With evGW0 from r²SCAN, we obtain for ordered MgTe$_{0.75}$Se$_{0.25}$ (space group #25) a least direct gap by evGW0 of 3.98 eV.
Calculations on Ga$_2$GeTe (space group #122) with evGW0 from r²SCAN yield a least direct gap by evGW0 of 1.25 eV.